When a T-phase (P42/nmc) Hf₀.₅Zr₀.₅O₂ (100) film with 7 layers of metal ions and vacuum on both sides (indexed on a 3.6 × 3.6 × 5.2 Å cell, Hf and Zr in alternate planes, bare) is calculated with HSE06 on r2SCAN+rVV10 geometries (remark: not checked against measurements; it may have no barrier to the lower form; only metastable; the k-mesh can miss a band edge), the electron affinity averaged over both surfaces is 2.20 eV.